DFT results

| Compound | System | Method | Remark | ΔE‡ relative to the separated reactants [eV] | ΔE‡ (from the adsorbed state) [eV] | Increase in TS energy caused by the inhibitor, relative to the uninhibited surface, each at its best site [eV] |
|---|---|---|---|---|---|---|
| clean copper (111) surface | reaction HfCl4 → HfCl3* + Cl* at a full inhibitor layer of FC6H4NH2 (bound by FC6H4NH2 → C6H5NF* + ½ H2; 5.4 per nm²), less one molecule per cell,, supercell area of 1.48 nm² | r2SCAN+rVV10 | not checked against measurements; the inhibitors move aside, over an unknown barrier; the top may be a constrained point on the way into the layer | 0.35 | 0.83 | 1.46 |